When Cu<sub>2</sub>ZnBr<sub>2</sub>I<sub>2</sub> (P1) is calculated with r2SCAN meta-GGA, the mean atomic volume is 28.4 Å^3/atom.
When TlTe (I4/mcm) (at the lattice parameters of TlSe) is calculated with BLYP, the lowest ω<sub>opt</sub>(Γ) (< 0 if imaginary) is 19.68 cm-1.
When PbCl<sub>2</sub>F<sub>3</sub>I (Cmce) (pressure: 0.5 GPa) is calculated with HSE06+D3(BJ) (remark: doubtful: this method may have relaxed the cell to another structure than the given one), the computed VBM–CBM gap is 0.80 eV.
When Sc2Ti2O7 (Fd-3m) is calculated with DFT (PBEsol), the m<sub>e</sub>* is 1.08 m_0.
We ran EV93 on Ga2Al3BAs6 (Cm) (-1.2% biaxial strain in the (010) plane) and found that its m<sub>e</sub>* is 0.23 m_0.
We ran DFT-LDA on CaVIrGe<sub>2</sub> (I-4m2) and found that its lowest ω<sub>opt</sub>(Γ) (< 0 if imaginary) is 45.57 cm-1.
We ran r2SCAN meta-GGA on Sc<sub>4</sub>Co<sub>3</sub> (R-3m) (at the lattice parameters of Sc<sub>4</sub>Ir<sub>3</sub>) and found that its average DOS within approximately ±0.2 eV of the Fermi level is 0.734 states/eV per atom, its G<sub>H</sub> is 29.59 GPa, its modulus of elasticity (Hill average) is 76.51 GPa, its elastic tensor component C<sub>11</sub> is 104.7 GPa, its elastic tensor component C<sub>12</sub> is 40.31 GPa and its elastic tensor component C<sub>13</sub> is 48.63 GPa.
When Pt<sub>3</sub>NiS<sub>8</sub> (R-3m) is calculated with HSE06+D3, the a is 6.923 Å, the c-axis lattice parameter is 16.63 Å, the volumetric mass density is 6.499 g/cm³, the average nearest-neighbor distance ⟨d<sub>NN</sub>⟩ is 2.303 Å, the smallest first-neighbour distance of sulfur is 2.265 Å and the d<sub>max</sub> from S to its first coordination shell is 2.364 Å.
When Mg2GaAl3O8 (R3m) (+2.4% biaxial strain in the (10-10) plane, other dimensions held) is calculated with GW (G0W0@r²SCAN), the computed min. direct gap is 5.978 eV.
When MgTaRuAu (F-43m) is calculated with MACE-MPA-0 (machine-learned potential), the lowest ω<sub>opt</sub>(Γ) (< 0 if imaginary) is 104.1 cm-1.
When WTiCo<sub>8</sub>Al<sub>2</sub> (P3m1) is calculated with PBEsol+DMFT, the largest lasting magnetic moment of any d shell in the paramagnetic regime is 0.372 Bohr magnetons, the largest unscreened (instantaneous) d-shell local moment is 1.611 Bohr magnetons and the mass enhancement m*/m is 1.482.
We ran DFT (PBEsol) on PbGe2S3 (P21/m) (on the lattice of PbGe2Se3) and found that its average nearest-neighbor distance ⟨d<sub>NN</sub>⟩ is 2.589 Å and its avg. NN distance at the S site (6 neighbors) is 2.898 Å.
When SrTaNO<sub>2</sub> (Pmc2<sub>1</sub>) is calculated with DFT (PBEsol), the m<sub>e</sub>* is 0.50 m_0.
We ran r²SCAN+rVV10 on Ti<sub>6</sub>O (P-31m) (+1% uniaxial strain parallel to [0001]) and found that its average DOS within approximately ±0.2 eV of the Fermi level is 0.703 states/eV per atom.
When GaAlSe<sub>2</sub> (P-6m2) (-3% equibiaxial strain in (0001)) is calculated with HSE06+D3, the a is 3.637 Å, the c-axis lattice parameter is 16.83 Å, the volumetric mass density is 4.387 g/cm³, the average nearest-neighbor distance ⟨d<sub>NN</sub>⟩ is 2.418 Å, the smallest first-neighbour distance of aluminum is 2.413 Å and the d<sub>max</sub> from Al to its first coordination shell is 2.574 Å.
We ran MS2 on LiO (Fm-3m) and found that its average DOS within approximately ±0.2 eV of the Fermi level is 1.288 states/eV per atom, its Fermi-surface average of v<sub>F</sub> is 2.438 10⁵ m/s and its structural energy difference relative to the P63/mmc form is 642.6 meV atom⁻¹.